First-principles data

## N_O in amorphous In-Ga-Zn-O (In:Ga:Zn = 5:1:3)
DFT (r2SCAN) results
remark: a learned potential made the glass; not checked against measurements, and a related check on crystals missed; the sites that gave a value needn't be typical
standard deviation σ of the site-resolved reaction energies for filling oxygen vacancies of charge 0 from ½N2 to give defects of charge -1 with the Fermi level at the bottom of the conduction band: 0.84 eV
standard deviation σ of the site-resolved reaction energies for filling oxygen vacancies of charge +2 from ½N2 to give defects of charge -1 with the Fermi level at the bottom of the conduction band: 0.91 eV

## amorphous Si3N4 with 4.3 NH2 and 4.3 NH per nm², etch step (*N)3Si(NH2) + HF(g) → (*N)2SiF(NH2) + *NH (HF breaking the Si-N back bond), at the Si that starts bonded to N at 1.73, N at 1.73, N at 1.79 and N at 1.79 Å, whose 1.79 Å bond breaks, 1.16 nm² cell
r2SCAN+rVV10 results
remark: its edge-sharing tetrahedra may be unusually reactive; one patch of a glass that a learned potential made; one site of one small amorphous model; the surface is metastable, as it has a lower form
outward dipole moment of the cell with the products adsorbed, relative to the unreacted surface: 0.05 e Å